DFT results

Ba2SrCdGe4Si [Cm]
functional: r2SCAN meta-GGA
remark: doubtful: it includes the strain energy of another functional's geometry
formation energy referenced to the Cm phases of Sr3CdGe4Si and Ba3CdGe4Si: 3.772 meV per atom